Calculated properties

rev-vdW-DF2 predicts that the band of the symmetric Ge-O stretch of OH bonded to Ge (one mode per cell) at the reacting site before the step Ge-O-H* + Hf(NMe2)4 → Ge-O-Hf(NMe2)3* + HNMe2 (earlier: GeCl4 binds at O-H and loses Cl as HCl, then H2O replaces the grafted group's Cl with OH, releasing HCl (three times)) on SiO2(101) (α-cristobalite, 4.9 single silanols/nm²) (1.6 nm² cell) (remark: such values missed their lab check in r2SCAN+rVV10; less sure, as it couples to atoms that were held) has a harmonic wavenumber of 672 cm-1.